First-principles data

formula & space group & system & theory & N(E) within ~0.4 eV of E_F [states/eV per atom] \\
\hline
MgCu2 & Fd-3m & Ni substituting for Cu, 1 in 16 & PBE & 0.393 \\